crystal  space group  case  method  remark  result  experiment
La2Rh2O7  Fd-3m  -  DFT-r2SCAN  -  shear modulus 75 GPa; Young's modulus 199 GPa  -
MgGeO3  P6_3/mmc  spin-unpolarized  r2SCAN+U  -  density 4.63 g/cm³  MgGeO3 (ilmenite, R-3): density = 4.97 g/cm³
Os4Te3Se5  Pm  -  r2SCAN+rVV10  -  formation energy -0.2 eV/atom  -
BaAgCuSiTe4  I-4  -  Boltzmann equation in the hybrid HSE06  -  mean width of the phonons, as a share of their frequency, in HSE06 at 300 K 11.3 %  -
CrHf2Ge2TaN8  P222_1  -  DFT-PBEsol  -  shear modulus 127 GPa; Young's modulus 322 GPa  -
Na4Au2O  I4/mmm  -  DFT-r2SCAN  -  density 6.90 g/cm³; energy above competing phases 105 meV/atom; cohesive energy 2.68 eV/atom; states at Fermi level 0.12 per eV per atom  -
Mg3Zr12N16  Im-3m  -  DFT-r2SCAN  -  formation energy -1.8 eV/atom  -
gamma-Ca2GeO4  -  (100) facet  DFT-r2SCAN  -  ionization energy 4.8 eV  -
LiAlO2  Pnma  -  r2SCAN+rVV10  -  density 3.57 g/cm³; energy above competing phases 42 meV/atom; cohesive energy 5.74 eV/atom  LiAlO2 (γ, P41212): density = 2.55 g/cm³
NaInSn3Ge2  C2  temperature: 300  Boltzmann equation in PET-MAD, on a structure that the potential relaxed and DFT didn't  -  share of the lattice thermal conductivity that is tunnelling between modes at 300 K by the Boltzmann equation in a learned potential 5.61 %; share of the heat-carrying phonons' scattering that is by four-phonon collisions at 300 K by the Boltzmann equation in a learned potential 10.8 %; free path beyond which half of the heat is carried at 300 K by the Boltzmann equation in a learned potential 71.8 nm; lattice thermal conductivity along a at 300 K by the Boltzmann equation in a learned potential 1.99 W/(m K); lattice thermal conductivity along b at 300 K by the Boltzmann equation in a learned potential 1.45 W/(m K); lattice thermal conductivity along c at 300 K by the Boltzmann equation in a learned potential 1.76 W/(m K)  -
PbP2N4  Ama2  -  DFT-HSE06  -  calculated least direct gap 4.64 eV  -
YPdGeSi  Cmcm  (001) facet  r2SCAN+rVV10  -  surface energy 1.3 J/m2  -
LiLa2SbS5  Pnma  -  DFT-r2SCAN  without LO-TO splitting  highest zone-center phonon frequency 560 cm-1  -
AgNiCoO4  P2/m  -  HSEsol  -  calculated least direct gap 2.01 eV; density 6.10 g/cm³; energy above competing phases 90 meV/atom  -
GeO2  I4/m  spin-unpolarized  r2SCAN+U  -  calculated least direct gap 3.81 eV  GeO2 (rutile, P42/mnm): band gap = 4.68 eV
HgSiO3  R-3  -  r2SCAN0  -  net magnetic moment 0.0 μB/atom  -
TiW2O6F3  P3m1  -  DFT-PBEsol  -  bulk modulus 165 GPa  -
Bi2GeO5  Cmc2_1  -  HSE06 with spin-orbit coupling  -  excess of the least direct gap over the band gap with spin-orbit coupling in HSE06 0.06 eV  -
Ca3CdO4  Pm-3m  -  DFT-r2SCAN  -  electronic permittivity by r2SCAN 4.06  -
Na4NbO4  I4/mmm  -  DFT-r2SCAN  -  formation energy -1.9 eV/atom  -
Li4CdGa2  R-3m  -  DFT-r2SCAN  -  calculated band gap 0.0 eV  -
TlAgZn2As2S6  I222  -  DFT-r2SCAN  -  volume 23 Å³/atom  -
(NO2)(SO3F)  R3m  -  rev-vdW-DF2  -  formation energy -0.9 eV/atom  -
DyZrSb  I4/mmm  -  DFT-r2SCAN  -  density 8.24 g/cm³; energy above competing phases -6 meV/atom; states at Fermi level 0.94 per eV per atom  -